{"formula": "Ta2MnFe", "sg": "P4/mmm", "xc": "DFT (PBE)", "E_f [eV atom⁻¹]": -0.2}
{"formula": "Sn2SSe3", "sg": "P-3m1", "case": "+1% biaxial strain in the (0001) plane", "xc": "GLLB-SC", "calculated electronic band gap [eV]": 1.5}